1. nitrided SiO2 layer on (001)-oriented Si, Si atom (bonded to 3 Si at 2.37 to 2.41 Å; 0.0 Å from the defect's centre; 1.0 Å into the Si from the interface) at a Si dangling bond (backed by three Si) (charge -1; 1.0 Å into the Si from the interface) in a stack: PBEsol ΔSCF on HSE06 geometries (remark: atoms' shifts narrowly missed their lab check; one small model of the interface; the frozen core made Si's shifts 12% too large in test molecules) Si 2p core-level shift (CLS) referenced to the same atom in the defect-free cell -1.29 eV, initial-state term of ΔE_B(Si 2p) relative to the same atom in the defect-free model -1.04 eV, screening part of the defect-induced Si 2p core-level shift (same atom, with vs. without the defect) -0.25 eV